PBEsol + dilute-defect thermodynamics run on Al2Ca (Fd-3m, #227), added Ca atom, having taken the site of one Al, which it pushed off (remark: not checked against measurements) finished: effective energy of formation of the defect at low temperature, stoichiometric crystal = 4.08 eV
RPBE + dilute-defect thermodynamics run on RhSi (P213, #198), added Si atom, having taken the site of one Rh, which it pushed off (remark: not checked against measurements; a host atom left its site as it relaxed; may not be converged with the cell's size) finished: effective energy of formation of the defect at low temperature, stoichiometric crystal = 4.53 eV